formula & space group & theory & effective mass of electrons [m_0] \\
\hline
C10H8Cl2N2OSV & P-1 & r2SCAN+rVV10 & 9.30 \\